DFT results

compound, system, method, remark, "log10 uptake-rate ratio, Cu(111) over TiO₂, at 150 °C (lower bound)", "log10 uptake-rate ratio, Cu(111) over TiO₂, at 250 °C (lower bound)", "log10 uptake-rate ratio, Cu(111) over TiO₂, at 350 °C (lower bound)", "log10(uptake rate on Cu(111) / uptake rate on TiO₂) at 150 °C, upper limit", "log10(uptake rate on Cu(111) / uptake rate on TiO₂) at 250 °C, upper limit", "log10(uptake rate on Cu(111) / uptake rate on TiO₂) at 350 °C, upper limit"
bare Cu(111) surface relative to amorphous TiO₂ with 4.1 OH nm⁻², "initial uptake of HfCl4 after the inhibitor 3-hexyne (100 Pa; a full layer wherever it stays), precursor at 10 Pa", transition-state theory on optB88-vdW//r²SCAN+rVV10 (no better than guessing on published processes), "r2SCAN+rVV10 missed its lab check on sticking probabilities; first steps on ideal surfaces, not a film's selectivity; one patch of a glass that a learned potential made; the limits are for a further step that takes 1 s or no time; this approach missed its lab check on selectivity; uptake on Cu(111) is rough; uptake on TiO2 is rough", -8.1, -9.6, -10.6, 0.0, 0.0, 0.0